DFT results

HfTaNbC3 in Imm2 by DFT (PBEsol) => V/N 11 A^3/atom
AlY2LuO6 in P2_1/c by HSE06 hybrid DFT => theoretical smallest direct gap 6.68 eV
RbNaHo2O4 in P-6m2 by r2SCAN meta-GGA => V/N 15 A^3/atom
NiCoFe2As8 in P-1 by r2SCAN meta-GGA => ΔEf -0.2 eV/atom
SnPbK2Br2Cl4 in P1, (210) facet by r²SCAN+rVV10 => surface energy σ 0.2 J/m²
Mg2N in P6_3mc by r²SCAN+rVV10 => ΔEf -0.6 eV/atom
InTa2Na in P4/nmm by r²SCAN+rVV10 => ΔEf 0.0 eV/atom
Cu48TcGe7 in Pmm2, (001) facet by r2SCAN meta-GGA => r2SCAN-calculated energy of nondissociative adsorption of H2O -0.47 eV